DFT results

According to DFT (LDA), a WMo2Ru3(11-20) slab (P-6m2) (8.2 Å film) (remark: doubtful: it includes the strain energy of another functional's geometry) has a surface energy of 3.3 J m⁻².
According to HSE12s, the (001) surface of Zr4NbC4 (I4/m) (7.0 Å film) (remark: doubtful: it includes the strain energy of another functional's geometry) has a surface energy of 1.8 J m⁻².